PBEsol on HSE06 geometries predicts that a substitutional Mn impurity at the Al site in α-Al2O3 in #167 (charge +1, spin 3/2, about C3 symmetry, nucleus: Mn with 6 O at 1.87 to 1.92 Å, part of the defect and with the most spin) (remark: transition-metal guests' couplings missed their lab check; the orbital term is left out, and may be large) has an isotropic ⁵⁵Mn hyperfine coupling a of -117 MHz and an axial ⁵⁵Mn hyperfine coupling b (A∥ = a + 2b) of 0.75 MHz.

DD-PBE0 on HSE06 geometries predicts that a substitutional Mn impurity at the B site in cubic BN in #216 (charge +2, spin 1, about Td symmetry, nucleus: Mn with 4 N at 1.73 Å, part of the defect and with the most spin) (remark: transition-metal guests' couplings missed their lab check; the orbital term is left out, and may be large) has an isotropic ⁵⁵Mn hyperfine coupling a of -50.5 MHz and an axial ⁵⁵Mn hyperfine coupling b (A∥ = a + 2b) of 0.00 MHz.

HSE06 gives a Mn–Be defect pair (Mn_Ga–Be_Ga) in hexagonal GaN (charge -1, spin 2, about Cs symmetry, nucleus: Mn with 4 N at 1.92 to 2.04 Å, part of the defect and with the most spin) (remark: transition-metal guests' couplings missed their lab check; the orbital term is left out, and may be large) an isotropic ⁵⁵Mn hyperfine coupling a of -97.4 MHz and an axial ⁵⁵Mn hyperfine coupling b (A∥ = a + 2b) of -24.8 MHz.

PBEsol on HSE06 geometries predicts that a substitutional Mn impurity at the Hf site in hafnon (HfSiO4) (charge 0, spin 3/2, about C2v symmetry, nucleus: Mn with 6 O at 1.91 to 2.11 Å, part of the defect and with the most spin) (remark: transition-metal guests' couplings missed their lab check; the orbital term is left out, and may be large) has an isotropic ⁵⁵Mn hyperfine coupling a of -132 MHz and an axial ⁵⁵Mn hyperfine coupling b (A∥ = a + 2b) of 6.23 MHz.